CdHg₃Te₅Zn (space group R3m, rhombohedral) by PET-OMat-S (machine-learned potential) => heat of formation -0.27 eV per atom
Ba₈Ca (space group I4/mmm, tetragonal) by PET-MAD-S 1.6 (machine-learned potential) (remark: without LO-TO splitting) => top zone-centre optical mode 105 1/cm